{"compound": "GaAl2As3 (100)", "space_group": "Pmn2_1, no. 31", "system": "thickness t = 12.1 Å", "method": "PBEsol+D3(BJ)", "CBM depth below vacuum [eV]": 4.26}
{"compound": "CoO8Cl2", "space_group": "R-3, no. 148", "system": "freestanding sheet, 1 monolayer", "method": "LDA", "CBM depth below vacuum [eV]": 7.13}
{"compound": "RbSrSb (100)", "space_group": "P4/nmm, no. 129", "system": "thickness t = 8.4 Å", "method": "HSEsol", "CBM depth below vacuum [eV]": 2.47}
{"compound": "CsInBr2 (001)", "space_group": "C2/c, no. 15", "system": "thickness t = 6.7 Å", "method": "sX-LDA", "CBM depth below vacuum [eV]": 2.09}
{"compound": "monoclinic zirconia (001)", "space_group": "P2_1/c, no. 14", "system": "thickness t = 7.8 Å", "method": "PBEsol", "CBM depth below vacuum [eV]": 3.31, "measured": "ZrO2 (phase not stated): electron affinity 2.5 eV"}
{"compound": "LiH2N", "system": "freestanding sheet", "method": "TM", "CBM depth below vacuum [eV]": 2.98}
{"compound": "Cu2GeS2Se", "space_group": "Imm2", "system": "(010) surface, 5.6 Å film", "method": "r2SCAN+D3(BJ)", "CBM depth below vacuum [eV]": 4.59}
{"compound": "HfTe2Cl2 (001)", "space_group": "C2/m, no. 12", "system": "thickness t = 12.9 Å", "method": "WC", "CBM depth below vacuum [eV]": 4.66}